First-principles data

Formula, Space group, System, Functional, Remark, Result
Sc5Si2Te, Fmmm, -, HSE06, -, density of states within about 0.4 eV of the Fermi level 0.897 states/eV per atom
Mo5WTiTa, P42/mmc, -, MS1, -, density of states within about 0.4 eV of the Fermi level 0.634 states/eV per atom
Al4NPAs2, Pmm2, "neutral As-on-Al antisite (next to 1 N), 32-atom cell", HSE12, -, density of states within about 0.4 eV of the Fermi level 0.002 states/eV per atom
Al3Ni2, I4/mmm, -, HSE06, -, density of states within about 0.4 eV of the Fermi level 0.199 states/eV per atom
PdPt4MgSb, P4/mmm, "neutral Sb-on-Pd antisite defect (Sb_{Pd}), 28-site supercell", r2SCAN, -, density of states within about 0.4 eV of the Fermi level 0.309 states/eV per atom
Al5Co2, P63/mmc, "Cd at the Al position (Cd_{Al}) (next to 10 Al and 3 Co), 1-in-20 replacement", SOGGA, -, density of states within about 0.4 eV of the Fermi level 0.376 states/eV per atom
Co3V, Pm-3m, -, optB88-vdW, -, density of states within about 0.4 eV of the Fermi level 1.011 states/eV per atom
Hf4BN3, Pm-3m, "neutral Hf vacancy (next to 6 N), 32-atom cell", HSE06, -, density of states within about 0.4 eV of the Fermi level 0.179 states/eV per atom
NiNb3Se6, P6322, "Co at the Ni position (Co_{Ni}), 1-in-4 replacement", r2SCAN, not the ground state, density of states within about 0.4 eV of the Fermi level 0.456 states/eV per atom; spin polarisation near the Fermi level 10.07 %; net spin moment of the cell 7.281 μB; largest spin moment on one atom 2.135 μB
ordered LaNiSb0.5P0.5, P-6m2, -, PBEsol, -, density of states within about 0.4 eV of the Fermi level 0.596 states/eV per atom
Al3CoTa2, R-3m, "neutral Co vacancy defect (Vac_{Co}), 24-site supercell", r2SCAN, -, density of states within about 0.4 eV of the Fermi level 0.741 states/eV per atom
RuWHfC, P-6m2, -, vdW-DF-C09, -, density of states within about 0.4 eV of the Fermi level 0.542 states/eV per atom
HfPd2In, P4/mmm, "Ag substituting for In, under +1.6% of biaxial strain in the (001) plane (on the ordered crystal's own axes), 25% Ag", HSE06, -, density of states within about 0.4 eV of the Fermi level 0.413 states/eV per atom
PtZr6Ge2, P31m, "neutral Pt self-interstitial (Pt_{i}), 27-site supercell", mBEEF, -, density of states within about 0.4 eV of the Fermi level 0.844 states/eV per atom
Ga2In5Sb7, F222, "Hg at the In position (Hg_{In}) (site 3 of 3), 1-in-15 replacement", r2SCAN, -, density of states within about 0.4 eV of the Fermi level 0.395 states/eV per atom
ordered MoSe1.5Te0.5, Pm, -, HSE06+D3(BJ), "doubtful: the average over energy may be far from the value at the Fermi level itself, and can even change the other way", density of states within about 0.4 eV of the Fermi level 0.125 states/eV per atom
Sn2Ag6Sr, P4/mmm, "Pd at the Ag position (Pd_{Ag}) (14-fold site), 1-in-24 replacement", r2SCAN+SOC, -, density of states within about 0.4 eV of the Fermi level 0.291 states/eV per atom
SnTa3, P4/mmm, "neutral Ta-on-Sn antisite defect (Ta_{Sn}), 32-site supercell", PBEsol, -, density of states within about 0.4 eV of the Fermi level 0.699 states/eV per atom
AlAg2, Fmmm, -, PBEsol, -, density of states within about 0.4 eV of the Fermi level 0.237 states/eV per atom
Zn2Pd3Hf3, P63/mcm, "Ni at the Zn position (Ni_{Zn}), 1-in-8 replacement", r2SCAN, "doubtful: the average over energy may be far from the value at the Fermi level itself, and can even change the other way", density of states within about 0.4 eV of the Fermi level 0.640 states/eV per atom
Chevrel-phase Mo6YS8, -, "neutral S vacancy defect (Vac_{S}) (next to 3 Mo and 1 Y), 30-site supercell", HSE06, -, density of states within about 0.4 eV of the Fermi level 0.214 states/eV per atom
PdTeI, P42/mmc, "Br substituting for Te, 1 in 8", r2SCAN+SOC, -, density of states within about 0.4 eV of the Fermi level 0.451 states/eV per atom
MoVPtSe6, -, "neutral Se vacancy defect (Va_{Se}) (next to 2 Mo and 1 Pt) in a sheet, 27-site supercell", r2SCAN, -, density of states within about 0.4 eV of the Fermi level 0.420 states/eV per atom
SrLa3Rh8, R3m, -, PBEsol, -, density of states within about 0.4 eV of the Fermi level 0.831 states/eV per atom
tistarite (Ti2O3), -, "Ir at the Ti position (Ir_{Ti}), 1-in-16 replacement", PBEsol, -, density of states within about 0.4 eV of the Fermi level 0.578 states/eV per atom
Cu2AgAl3, P4/mmm, -, vdW-DF3-opt2, -, density of states within about 0.4 eV of the Fermi level 0.310 states/eV per atom
AgFeSc2, P4/mmm, "neutral Ag self-interstitial (Ag_{i}), 32-site supercell", HSE06, -, density of states within about 0.4 eV of the Fermi level 0.334 states/eV per atom
Hf2Zr2C3, P-1, "neutral Zr-on-Hf antisite, 28-atom cell", MVS, -, density of states within about 0.4 eV of the Fermi level 0.307 states/eV per atom
Ni5SiAs, P4/mmm, "Ge at the As position (Ge_{As}), 1-in-4 replacement", HSE06, -, density of states within about 0.4 eV of the Fermi level 0.315 states/eV per atom
PtY3Mg3Si2, P31m, "Zn at the Si position (Zn_{Si}), 1-in-12 replacement", HSE06, -, density of states within about 0.4 eV of the Fermi level 0.310 states/eV per atom
AlTi2C MAX phase, P63/mmc, "Ir at the Al position (Ir_{Al}), Ir doping level: 25%", r2SCAN+SOC, -, density of states within about 0.4 eV of the Fermi level 0.449 states/eV per atom
Cu3Zn5Au3, Cm, -, PBEsol, -, density of states within about 0.4 eV of the Fermi level 0.262 states/eV per atom; energy of mixing from Au3Cu8 and Au3Zn8 in the C2/m structure -53.27 meV/atom